Computed values

- Br2Cu2O6Sr2Te (space group P21/c, No. 14): r2SCAN formation energy -1.71 eV/atom
- Co3La2Sn (space group R-3m, No. 166): r2SCAN colour CIELAB (L*) 77, colour CIELAB (a*) 0.00, colour CIELAB (b*) -3, colour CIELAB (C*) 3
- C16H16N2O3 (space group P-1, No. 2): r²SCAN+rVV10 electron density of states mass 6.8 m_e, effective density of conduction states at 300 K 4.5e+20 per cm³, distance to the next conduction band 0.04 eV, hole mass 8.1 m_e, hole density of states mass 6.0 m_e, effective density of valence states at 300 K 3.7e+20 per cm³
- BrCl2HK4 (space group P2/m, No. 10): r²SCAN+rVV10 mean Bader basin volume (K) 22.6 Å³, mean Bader basin volume (H) 27.7 Å³, mean Bader basin volume (Br) 44.8 Å³, mean Bader basin volume (Cl) 39.6 Å³
- tetragonal cadmium diphosphide: r2SCAN shear modulus 30.0 GPa, Young's modulus 77.5 GPa, Poisson ratio 0.29, density 4.13 g/cm³, hydrostatic bulk modulus 62.0 GPa, universal anisotropy index 0.22; vs observed: CdP2 (tetragonal): density = 4.19 g/cm³
- Ag4La5Pd (space group P4/mmm, No. 123): r2SCAN mean Bader charge (La) 1.33 e, mean Bader charge (Pd) -1.51 e, mean Bader charge (Ag) -1.29 e
- InPt2SrZn (space group I-4m2, No. 119): r2SCAN volume 21.4 Å³/atom
- CaCuGe3 (space group I4mm, No. 107): r2SCAN reflectance (450 nm) 58 %, reflectance (550 nm) 55 %, reflectance (633 nm) 60 %, reflectance (650 nm) 61 %
- Zr2ZnGa3 (space group Fmmm): r2SCAN states at the Fermi level 0.28 per eV per atom
- Na2Y2SnS6 (space group C2/m): r²SCAN shifted to the HSE06 gap calculated onset above band gap 0.34 eV, onset of direct absorption at 10 per μm 2.87 eV, direct absorption at 589 nm 0.00 per μm, efficiency of an ideal solar cell 0.5 μm thick by direct absorption 7.9 %
- CoRh3Zn2 (space group P4/mmm, No. 123): r2SCAN states at the Fermi level per eV per atom of its element (Co 3d) 0.49, states at the Fermi level per eV per atom of its element (Rh 4d) 0.60, states at the Fermi level per eV per atom of its element (Zn 3d) 0.017
- cesium metaphosphate (CsPO3) (space group P21/c, No. 14): r2SCAN mean electron effective mass 0.46 m_e
- LiMg2N4Tc (space group Pmn21, No. 31): r2SCAN mean Bader basin volume (Li) 3.3 Å³, mean Bader basin volume (Mg) 5.3 Å³, mean Bader basin volume (Tc) 11.6 Å³, mean Bader basin volume (N) 18.6 Å³
- Ag(C6H6N4)(PF6) (space group P-1, No. 2): r²SCAN+rVV10 energy above hull 193 meV/atom, cohesive energy 4.66 eV/atom, density 2.54 g/cm³
- NaRb2Te4U (space group P2/m, No. 10): r²SCAN+rVV10 sizes of spin moments (with spin-orbit coupling, U) 1.55 μB
- Ag3Ca2Cu (space group Fmmm, No. 69): r2SCAN volume 22.4 Å³/atom